Calculated properties

| formula | symmetry | case | theory | remark | result |
|---|---|---|---|---|---|
| VN | P6_3/mmc | +1% biaxial strain in the (0001) plane | GFN1-xTB (tight binding) | without LO-TO splitting | highest optical phonon frequency at Γ 449 cm⁻¹ |
| K6ZnSe4 | P63mc | - | r2SCAN | - | direction-averaged hole mass mh (harmonic mean) 1.171 m_0 |
| Nb6AsP5 | Cm | +1% uniaxial strain along [001] | PET-MAD-S 1.6 (machine-learned potential) | - | average volume per atom 16.3 A^3/atom |
| L11 CuNi | - | at 6 GPa | PBEsol | - | unit-cell parameter a 2.448 Å; unit-cell edge length c 12.08 Å; theoretical density 9.717 g/cm³; average nearest-neighbor distance 2.448 Å; min. Cu–1NN distance 2.448 Å; longest Cu–X distance (X = first-shell neighbor) 2.459 Å |